First-principles data

We ran PBEsol on the (110) Co3Ga2 surface (P4/mmm) (7.9-Å-thick slab) and found that its D(E) averaged from about 0.2 eV below to about 0.2 eV above EF is 0.811 states/eV per atom, its DOS spin polarization near EF is -29.46 % and its max. atomic spin moment ms is 1.839 Bohr magnetons. When the (100) LaRhNiSnAs surface (P4/nmm) (4.3-Å-thick slab) is calculated with PBEsol, the D(E) averaged from about 0.2 eV below to about 0.2 eV above EF is 0.702 states/eV per atom. When the (110) LiNi2Si surface (Fm-3m) (7.7-Å-thick slab) is calculated with mBEEF, the D(E) averaged from about 0.2 eV below to about 0.2 eV above EF is 0.426 states/eV per atom. When the (10-10) Ca3Pd2In3Ge surface (P-62m) (6.6-Å-thick slab) is calculated with PBEsol (remark: doubtful), the D(E) averaged from about 0.2 eV below to about 0.2 eV above EF is 0.534 states/eV per atom. We ran WC on CrIrGa2 (Fm-3m) and found that its D(E) averaged from about 0.2 eV below to about 0.2 eV above EF is 0.444 states/eV per atom, its mean Fermi velocity ⟨vF⟩ is 3.485 10⁵ m/s, its DOS spin polarization near EF is -7.81 % and its max. atomic spin moment ms is 2.622 Bohr magnetons. We ran vdW-DF on the (010) YSc5P6 surface (C2/m) (11.3-Å-thick slab) and found that its D(E) averaged from about 0.2 eV below to about 0.2 eV above EF is 0.234 states/eV per atom. When the (010) Ag5Al surface (Cmmm) (12.1-Å-thick slab) is calculated with LDA (remark: doubtful), the D(E) averaged from about 0.2 eV below to about 0.2 eV above EF is 0.265 states/eV per atom. We ran TM on the (010) NbWPd2Si2 surface (P2_1/m) (7.4-Å-thick slab) and found that its D(E) averaged from about 0.2 eV below to about 0.2 eV above EF is 0.679 states/eV per atom. When CrIr (P4/mmm) is calculated with TASK (remark: doubtful: the cells may be in different spin or electronic states, so their differences needn't come from the stated change), the D(E) averaged from about 0.2 eV below to about 0.2 eV above EF is 0.771 states/eV per atom. When the (100) ScRhPtSn surface (I-4m2) (8.4-Å-thick slab) is calculated with LDA, the D(E) averaged from about 0.2 eV below to about 0.2 eV above EF is 0.650 states/eV per atom. We ran r2SCAN+SOC on the (100) La3Cu surface (Imm2) (9.0-Å-thick slab) and found that its D(E) averaged from about 0.2 eV below to about 0.2 eV above EF is 1.176 states/eV per atom. When TiPtCuAl (F-43m) is calculated with optB88-vdW, the D(E) averaged from about 0.2 eV below to about 0.2 eV above EF is 0.412 states/eV per atom and the mean Fermi velocity ⟨vF⟩ is 2.664 10⁵ m/s. When the (100) SrRh2Sn2 surface (I4/mmm) (8.8-Å-thick slab) is calculated with HSE06, the D(E) averaged from about 0.2 eV below to about 0.2 eV above EF is 0.374 states/eV per atom. When the (100) TaSiP surface (P4/nmm) (10.2-Å-thick slab) is calculated with HSE06, the D(E) averaged from about 0.2 eV below to about 0.2 eV above EF is 0.170 states/eV per atom. When the (001) MoRu6 surface (C2/m) (11.9-Å-thick slab) is calculated with HSE06, the D(E) averaged from about 0.2 eV below to about 0.2 eV above EF is 0.813 states/eV per atom. We ran PBEsol on the (100) PdAl3 surface (Pnma) (13.4-Å-thick slab) (remark: doubtful) and found that its D(E) averaged from about 0.2 eV below to about 0.2 eV above EF is 0.386 states/eV per atom. We ran r2SCAN+SOC on the (001) IrRh surface (Pmmn) (10.8-Å-thick slab) and found that its D(E) averaged from about 0.2 eV below to about 0.2 eV above EF is 1.254 states/eV per atom. We ran r2SCAN on the (001) Sc2N surface (I4_1/amd) (7.1-Å-thick slab) and found that its D(E) averaged from about 0.2 eV below to about 0.2 eV above EF is 1.188 states/eV per atom. We ran r2SCAN on the (100) HfAgGe2 surface (P4/nmm) (3.8-Å-thick slab) and found that its D(E) averaged from about 0.2 eV below to about 0.2 eV above EF is 0.542 states/eV per atom. When the (110) ZrRh5In4 surface (P4/mmm) (6.9-Å-thick slab) is calculated with PBEsol, the D(E) averaged from about 0.2 eV below to about 0.2 eV above EF is 0.581 states/eV per atom. We ran r2SCAN on the (100) surface of La5Se4S (I4/mmm) (4.2 Å film) and found that its D(E) averaged from about 0.2 eV below to about 0.2 eV above EF is 1.521 states/eV per atom. We ran HSE06 on the (010) Zr3S surface (Cmcm) (15.0-Å-thick slab) and found that its D(E) averaged from about 0.2 eV below to about 0.2 eV above EF is 0.727 states/eV per atom. When ScNi2Al (Fm-3m) is calculated with r2SCAN+rVV10, the D(E) averaged from about 0.2 eV below to about 0.2 eV above EF is 0.550 states/eV per atom and the mean Fermi velocity ⟨vF⟩ is 5.146 10⁵ m/s. We ran PBEsol on a thin (100)-oriented layer of Pd8Ag (~8 Å slab cut parallel to {110} of the cubic parent structure, with Au occupying the outermost Pd sites) and found that its D(E) averaged from about 0.2 eV below to about 0.2 eV above EF is 1.050 states/eV per atom.